Task: estimate the DFT-PBEsol result for a Se-on-N substitution (SeN) (next to 2 Ga and 2 In) in In2GaN2As (space group #5) (1 in every 10 substituted).
Answer: density of states within about 0.4 eV of the Fermi energy 0.128 states/eV per atom

Task: estimate the PBE+D3(BJ) result for a two-dimensional crystal of 2H-lanthanum(II) bromide (number of layers: 2).
Answer: cleavage energy 0.3 J/m^2

Task: estimate the DFT-PBEsol result for Al3BiO6 (aluminum bismuth oxide) (space group #146).
Answer: electron band mass 0.60 m0

When Co (phase not stated) is measured, the ordered moment is 1.71 μB (for Co, spin moment, 3d plus 4s, neutron diffraction).
Q: What does DFT (LDA) give for dhcp Co (space group P63/mmc)?
A: The density of states within about 0.2 eV of the Fermi energy is 0.986 states/eV per atom, the mean Fermi velocity ⟨vF⟩ is 3.036 10⁵ m/s, the spin polarisation in the vicinity of the Fermi level is -56.89 % and the largest on-site spin moment is 1.589 μB.

Task: estimate the DFT-PBEsol result for a neutral Al vacancy in In2AlN3 (space group P3m1) (24-atom cell, from the pure elements).
Answer: ΔEf 8.2 eV

In experiments on ZrN (Fm-3m), the work function is 3.9 eV.
Task: estimate the DFT-PBE result for the (001) surface plane of rock salt zirconium(III) nitride (space group #225) (9.1 Å thick layer).
Answer: vacuum work function 2.1 eV

Task: estimate the DFT-PBEsol result for Ta3Nb2Si4C (space group #44).
Answer: mean nearest-neighbour (NN) distance of silicon for a coordination number of 6 2.689 Å

Experimentally, PbO (litharge, P4/nmm) has a formation enthalpy of -219 kJ/mol, or -1.13 eV/atom (298 K).
Task: estimate the PBE+D3(BJ) result for plumbous oxide (PbO) (space group #31).
Answer: enthalpy of formation -1.1 eV atom⁻¹

Task: estimate the revPBE result for the (100) surface of TaTiSi2 (space group Cmmm) (3.6 Å film) (remark: doubtful: it includes the strain energy of another functional's geometry).
Answer: E_surf 1.9 J/m^2

Q: What does r²SCAN+D3(BJ) give for a neutral S vacancy (site 4 of 5) in W2Mo2S5Se3 (space group P3m1) (36-atom cell)?
A: The average outward movement of the atoms coordinating the defect site is -0.047 Å and the maximum host-atom displacement is 0.048 Å.

Task: estimate the rSCAN result for the (110) surface plane of germanium (Ge) (8.0 Å slab, dangling bonds saturated with H).
Answer: CBM depth below vacuum 3.4 eV

Q: What does LAK give for Sn2Ge2SeTe3 (space group Cm)?
A: The hole conductivity effective mass (directional harmonic mean) is 0.193 m0.

Task: estimate the DFT-PBEsol result for the (110) surface plane of NaTlGeF6 (space group #216) (11.7 Å thick layer).
Answer: E_surf 0.2 J/m^2

Q: What does DFT-PBEsol give for ZrNbCN (space group #160)?
A: The density of states within about 0.2 eV of the Fermi energy is 0.329 states/eV per atom and the mean Fermi velocity ⟨vF⟩ is 6.750 10⁵ m/s.

In the lab, bulk Al2O3 (sapphire, R-3c) shows a band gap of 9.0 eV (300 K).
Q: What does HSE06@PBE give for the (001) surface plane of θ-aluminum(III) oxide (space group #12) (22.0 Å thick layer)?
A: The theoretical minimum direct band gap is 4.583 eV.

Q: What does LDA (VWN) give for the (111) surface plane of wolfram (W) (12.9 Å thick layer)?
A: The density of states within about 0.2 eV of the Fermi energy is 0.646 states/eV per atom.